Computed values

r2SCAN + a Boltzmann size-effect model gives orthorhombic Mo₂CoB₂ [Immm] (single-crystalline, (011) top surface, in-plane current with I ⟂ [100], specularity parameter p = 0 at all surfaces) (remark: not checked against measurements; its bulk resistivity comes from a calculation that missed its lab check) a 295 K resistivity of a square nanowire, 5 nm × 5 nm cross-section of 48.0 μΩ-cm, a 295 K resistivity of a square nanowire, 10 nm × 10 nm cross-section of 35.5 μΩ-cm and a 295 K resistivity of a square nanowire, 20 nm × 20 nm cross-section of 29.3 μΩ-cm.

rev-vdW-DF2//r2SCAN+rVV10 gives the reaction SiCl2(g) + H* → SiHCl2* (insertion in a surface bond) at a surface Si atom on H-terminated Si(001)-(2×1) under +1.5% biaxial strain (2.44 nm² slab cell) (remark: not checked against measurements) a ΔE_ads before reaction (negative if bound) of -0.60 eV and an energy of reaction, from isolated reactants to product of -1.75 eV.